Computed values

compound  symmetry  case  theory  remark  result
VW₂Si₆(001) surface  C222  6.4 Å film  r2SCAN+SOC  -  calculated bandgap 0.0 eV
Li₂NiO₂  -  (0001) thin film, about 10 Å thick  AM05  -  electron affinity χ 1.1 eV
BaMo₂F₈(010) surface  Immm  12.5 Å film  r2SCAN+D3(BJ)  not the ground state  net magnetization 0.5 Bohr magnetons per atom
ZrIrPdAl  F4̄3m  neutral vacancy on the Al sublattice (V_Al), 32-atom cell, from the pure elements  r2SCAN-L  -  defect formation enthalpy ΔH_f 2.3 eV